MoP [P-6m2], +2.4% shear strain between [11-20] and [0001] | r²SCAN | mean distance to the nearest neighbour: 2.429 Å | shortest distance from Mo to its first shell of neighbours: 2.429 Å | longest distance from Mo to its first shell of neighbours: 2.479 Å
monoclinic Ti8CoIr [P21/m, No. 11], applied [001]–[100] shear of +2.25% | r²SCAN | mean distance to the nearest neighbour: 2.617 Å | shortest distance from Co to its first shell of neighbours: 2.559 Å | longest distance from Co to its first shell of neighbours: 2.584 Å
triclinic AlAsSSe3 [P1, No. 1], in the unit cell of AlPSSe3 | HSE | mean distance to the nearest neighbour: 2.265 Å | mean distance from the As site to its 4 nearest neighbours: 2.287 Å
tetragonal PdTa2O6 [P42/mnm, No. 136], in the unit cell of NiTa2O6 | r²SCAN | mean distance to the nearest neighbour: 1.969 Å | mean distance from the Pd site to its 6 nearest neighbours: 2.136 Å
Fe2Rh3Pt2 [C2/m], on the lattice of Ir2Rh3Pt2 | r²SCAN | mean distance to the nearest neighbour: 2.670 Å | mean distance from the Fe site to its 12 nearest neighbours: 2.719 Å
orthorhombic HfNiGe2 [Pmn21, No. 31], +3% (100) biaxial strain, out-of-plane dimension fixed | r²SCAN | mean distance to the nearest neighbour: 2.477 Å | shortest distance from Ge to its first shell of neighbours: 2.379 Å | longest distance from Ge to its first shell of neighbours: 3.239 Å
cubic lanthanum polonide [Fm-3m, No. 225] | r²SCAN (remark: doubtful) | mean distance to the nearest neighbour: 3.324 Å | lattice constant a: 6.647 Å | mean distance from the La site to its 6 nearest neighbours: 3.324 Å
hexagonal CaLiP [P63/mmc, No. 194], in the unit cell of SrLiP | GGA-PBEsol | mean distance to the nearest neighbour: 2.737 Å | mean distance from the Ca site to its 12 nearest neighbours: 3.195 Å
PtGeF4 [Pmn21], on the lattice of NiGeF4 | GGA-PBEsol | mean distance to the nearest neighbour: 1.976 Å | mean distance from the Pt site to its 6 nearest neighbours: 2.205 Å
trigonal SiSn [P3m1, No. 156], -2.25% (0001) biaxial strain, out-of-plane dimension fixed | r²SCAN | mean distance to the nearest neighbour: 2.559 Å | shortest distance from Si to its first shell of neighbours: 2.558 Å | longest distance from Si to its first shell of neighbours: 2.594 Å
orthorhombic HfCuPb [Pnma, No. 62], +2% (100) biaxial strain, out-of-plane dimension fixed | r²SCAN | mean distance to the nearest neighbour: 2.715 Å | shortest distance from Hf to its first shell of neighbours: 2.799 Å | longest distance from Hf to its first shell of neighbours: 3.405 Å
monoclinic Pd2GeSi [P21, No. 4], in the unit cell of Ni2GeSi | r²SCAN | mean distance to the nearest neighbour: 2.408 Å | mean distance from the Pd site to its 13 nearest neighbours: 2.623 Å